DFT results

Compound; Method; Height of the gallium atom over the uppermost atoms of the pristine surface [angstrom]; Shift of Ga from its lattice site [angstrom]; Nearest-neighbor Ga–Ni distance [angstrom]; Nearest-neighbor Ga–Al distance [angstrom]; Partial charge on Ga from Bader analysis [e]; Maximum host-atom displacement [angstrom]
Ga in place of one Al atom 5.7 Å below the Al-terminated NiAl(100) surface; rev-vdW-DF2; -5.73; 0.00; 2.49; 2.88; 0.18; 0.01